DFT results

an O vacancy near the interface of SiO2 on Si(001) (model 2), 0.2 Å into the amorphous SiO2 from interface 1, at a site bonded to 2 Si | TASK (remark: one site in one model; one charge is only metastable; the same calculation in HSE06 missed its lab check) | transition level above valence band of Si (+1/0): -2.39 eV